{"formula": "Cu2 Hf1", "sg": "P6/mmm", "case": "(0001)-plane biaxial strain: +1.5%", "xc": "HSEsol", "remark": "doubtful", "energy relative to the unstrained cell [meV/atom]": 6.503}
{"formula": "B4 Cr1", "sg": "Immm", "case": "uniaxial ε_[100] = +1.6%, ε⊥ = 0", "xc": "MACE-MPA-0 (machine-learned potential)", "energy relative to the unstrained cell [meV/atom]": 3.050, "uniaxial stress, positive in tension [GPa]": 8.118}
{"formula": "tetragonal YC2", "sg": "I4/mmm", "case": "-2% uniaxial strain along [110]", "xc": "CHGNet 0.3.0 (machine-learned potential)", "energy relative to the unstrained cell [meV/atom]": 2.594, "uniaxial stress, positive in tension [GPa]": -3.316}
{"formula": "In1 O4 Ta1", "sg": "C2/m", "case": "uniaxial [010] strain of +0.75%", "xc": "PET-MAD-S 1.6 (machine-learned potential)", "energy relative to the unstrained cell [meV/atom]": 0.556, "uniaxial stress, positive in tension [GPa]": 1.700}
{"formula": "Mo3 S3 Se2 Te1", "sg": "P3m1", "case": "uniaxial [1-100] strain of -0.8%", "xc": "BEEF-vdW", "energy relative to the unstrained cell [meV/atom]": 0.737, "uniaxial stress, positive in tension [GPa]": -1.267}
{"formula": "Cs2PdH4", "sg": "P42/mnm", "case": "+2.4% uniaxial strain along [001]", "xc": "optPBE-vdW", "energy relative to the unstrained cell [meV/atom]": 0.437, "uniaxial stress, positive in tension [GPa]": 0.301}
{"formula": "Al5P2As3", "sg": "I-4m2", "case": "+2% biaxial strain in the (110) plane", "xc": "PBEsol", "energy relative to the unstrained cell [meV/atom]": 5.986, "mean in-plane stress, positive in tension [GPa]": 2.149}
{"formula": "Al1 In1 N2", "sg": "P3m1", "case": "uniaxial [1-100] strain of -1.6%", "xc": "r2SCAN", "energy relative to the unstrained cell [meV/atom]": 2.326, "uniaxial stress, positive in tension [GPa]": -3.532}